DFT results

amorphous SiO<sub>2</sub> with a surface OH density of 4.1 nm⁻², etch step (*O)2SiF2 + CH2F2(g) → (*O)SiF3 + *OCH2F (CH2F2 breaking the Si-O back bond; once the site has reacted with 1 HF), Si center, neighbors before reaction F (1.57 Å), F (1.58 Å), O (1.60 Å) and O (1.61 Å), scission of the 1.61 Å bond, 1.45 nm² cell by r2SCAN+rVV10 (remark: one patch of a glass that a learned potential made; one site of one small amorphous model; the surface is metastable, as it has a lower form) → calculated E<sub>g</sub> of the thin slab before reaction, surface states included 6.33 eV, calculated thin-slab bandgap (transition state, surface states included) 2.66 eV, calculated E<sub>gap</sub> (thin slab, incl. surface states, products adsorbed) 6.27 eV
amorphous Si<sub>3</sub>N<sub>4</sub> terminated with 4.3 F atoms and 4.3 NH groups per nm², etch step (*N)SiF3 + HCl(g) → *NH + SiClF3(g) (HCl breaking the last Si-N back bond; once the site has reacted with 2 HF), at the silicon atom originally bound to fluorine at 1.57, 1.57 and 1.58 Å and to nitrogen at 1.68 Å, with the 1.68 Å bond being cleaved, 1.16 nm² slab model by r2SCAN+rVV10 (remark: one patch of a glass that a learned potential made; one site of one small amorphous model; the reference surface relaxed to a lower form; the surface is metastable, as it has a lower form) → calculated E<sub>g</sub> of the thin slab before reaction, surface states included 4.22 eV